Formula & Space group & System & Functional & Result & experiment \\
\hline
Ag5Au5Zn2 & C2/m & - & r2SCAN & shear modulus 24 GPa; Young's modulus 68 GPa & - \\
Ca2ScRuO6 & P21/c & - & r2SCAN & theoretical band gap 0.98 eV & - \\
Bi2MgSnO6 & R3 & gap: HSE06, wavelength: 589, thickness: 500 & r2SCAN with independent particles and HSE06's gap, at long wavelengths & long-wave refractive index by independent particles 2.205; long-wave birefringence by independent particles 0.038 & - \\
zinc-blende indium arsenide & - & - & r2SCAN+rVV10 & net moment 0.00 μB/atom & - \\
potassium hexafluorotitanate & P-3m1 & - & r2SCAN+U+rVV10 & theoretical band gap 5.56 eV & - \\
Pd5Te2 & C2/m & - & r2SCAN & least plasma energy over polarisations 3.09 eV; ratio of the second-greatest to the greatest of the three principal plasma energies 0.94 & - \\
AgCu2PS4 & Pmn21 & - & HSE06 & theoretical least direct gap 2.62 eV & - \\
Na3InO3 & P21/c & temperature: 900, bands: hse06, carriers: electrons, doping: 19 & strained cells' stresses (r2SCAN) & longitudinal modulus, as AMSET was given it 84 GPa & - \\
Bi4MgSe7 & P-3m1 & - & r2SCAN+rVV10 & volume 27.7 Å³/atom & - \\
La4ZrN4 & R-3m & - & optB86b-vdW & energy of formation -1.41 eV/atom & - \\
CoPt3O6 & Cmmm & - & r2SCAN+U & density 11.00 g/cm³; energy above competing phases -35 meV/atom & - \\
barium triselenide & P-421m & (101) face & r2SCAN+rVV10 & surface energy 0.49 J/m2 & - \\
TaVO5 & Pnma & - & r2SCAN+rVV10 & net moment 0.00 μB/atom & - \\
LuMoO4 & P-1 & - & HSE06, on the structure from r2SCAN+rVV10, of the electrons alone, at long wavelengths & refractive index in HSE06 2.240; birefringence in HSE06 0.455 & - \\
La2Zr2O7 & Fd-3m & (331) surface & r2SCAN & surface energy 1.24 J/m2 & - \\
LiSiS2 & P2/m & - & r2SCAN & electronic permittivity by r2SCAN 5.03 & - \\
Bi2In2Se5 & P-3m1 & - & r2SCAN+rVV10 & bulk modulus 40 GPa & - \\
full-Heusler Ni2HfSn & Fm-3m & - & r2SCAN & density 11.44 g/cm³; energy above competing phases 74 meV/atom; cohesive energy 5.21 eV/atom; states at Fermi level 0.47 per eV per atom & density = 11.35 g/cm³ (AlCu2Mn type, powder, X-ray density) \\
Fe2Rh5Ge & P4/mmm & - & r2SCAN & net moment 0.93 μB/atom & - \\
BaGeTeO6 & P-6c2 & - & r2SCAN & energy of formation -1.98 eV/atom & - \\
imiterite (Ag2HgS2) & P21/c & - & the Bethe-Salpeter equation for an X-ray absorption spectrum (on r2SCAN's bands) & cross-section at the first peak of the S K edge by the Bethe-Salpeter equation 0.24 Mb & - \\
PtO & P42/mmc & (210) surface & r2SCAN & surface energy 1.17 J/m2 & - \\
LuPt5 & Cmmm & - & r2SCAN & theoretical band gap 0.00 eV & - \\
ZrPd2 & I4/mmm & gap: HSE06, wavelength: 365, period: 100, width: 30, height: 100 & Meep, on r2SCAN & wire-grid extinction ratio at 365 nm 29.7 dB; wire-grid transmittance at 365 nm 72 % & - \\